First-principles data

tetragonal Mn2IrGa (P4/mmm, no. 123), Ge on the Ga site, substitution level 1/8 by BLYP (remark: not the ground state; doubtful: the average over energy may be far from the value at the Fermi level itself, and can even change the other way) → electronic density of states near the Fermi level (within about 0.4 eV) 0.843 states/eV per atom, electron spin polarization in an energy window around E_F 4.02 %
Rh3CuZn2 (Cmmm), (010) surface, 18.9 Å film by DFT (r2SCAN) → electronic density of states near the Fermi level (within about 0.2 eV) 1.108 states/eV per atom